Simulation summary

| Compound | Symmetry | Case | Functional | Remark | Result |
|---|---|---|---|---|---|
| CaRh3GaGe | P-6m2 | neutral Ca vacancy, 36-atom cell | vdW-DF-C09 | - | density of states within about 0.4 eV of the Fermi level 0.535 states/eV per atom |
| TaMo$_{2}$MnRu$_{2}$ | I4/mmm | - | GGA-PBEsol | - | density of states within about 0.4 eV of the Fermi level 1.080 states/eV per atom; shear modulus (Hill average) 73.08 GPa; Young's modulus (Hill average) 201.7 GPa; Poisson's ratio (Hill average) 0.380; longitudinal speed of sound in a polycrystal 5.565 km/s; transverse speed of sound in a polycrystal 2.447 km/s |
| Lu$_{5}$Si$_{3}$ | P6$_{3}$/mcm | - | HSEsol | - | density of states within about 0.4 eV of the Fermi level 0.382 states/eV per atom |
| YPtCuGa$_{2}$ | P4/nmm | $\mathrm{Pd_{Pt}}$ defect, 1 out of 6 | r²SCAN | - | density of states within about 0.4 eV of the Fermi level 0.463 states/eV per atom |
| Ti$_{3}$Ga$_{2}$N | P4$_{1}$32 | $\mathrm{Vac_{N}}^{0}$ defect, cell size N$_{atoms}$ = 24 | r²SCAN+SOC | - | density of states within about 0.4 eV of the Fermi level 0.769 states/eV per atom |
| MnCr$_{2}$TeO$_{8}$ | Cmmm | $\mathrm{Te_{Cr}}^{0}$ defect, cell size N$_{atoms}$ = 24 | GGA-PBEsol | not the ground state | density of states within about 0.4 eV of the Fermi level 0.307 states/eV per atom; spin polarisation near the Fermi level 45.92 %; net spin moment of the cell 12.37 μB; largest spin moment on one atom 2.220 μB |
| CdRh$_{4}$Zn$_{2}$Ge | P4/mmm | - | BEEF-vdW | - | density of states within about 0.4 eV of the Fermi level 0.372 states/eV per atom |
| Sr$_{5}$Al$_{5}$Sn | P$\bar{6}$m2 | $\mathrm{Vac_{Al}}^{0}$ defect (6-fold site), cell size N$_{atoms}$ = 44 | r²SCAN | - | density of states within about 0.4 eV of the Fermi level 0.328 states/eV per atom |